First-principles data

crystal  symmetry  system  method  result
Nb3Se2  I4/mmm  -  r2SCAN+rVV10  bulk elastic modulus 76 GPa
SrGa3Ge  I4mm  -  r2SCAN+rVV10  bulk elastic modulus 60 GPa
BiAsTe3 (10-1)  P21/m  -  r2SCAN+rVV10  E_surf 0.21 J/m2
antiperovskite Yb3SnO  Pm-3m  (110) surface  r2SCAN+rVV10  E_surf 1.46 J/m2
YFe5B2  P4/mmm  -  DFT-r2SCAN  formation energy 0.13 eV/atom
Ba17Cr12SnS36  P1  (110) surface  DFT-r2SCAN  E_surf 0.56 J/m2
RbCO2N6  P-1  -  DFT-r2SCAN  mass density 2.50 g/cm³; energy relative to competing phases 685 meV/atom; cohesive energy 4.28 eV/atom
Pr2Cu2Cd  C2/m  -  DFT-r2SCAN  V/N 23.4 A^3/atom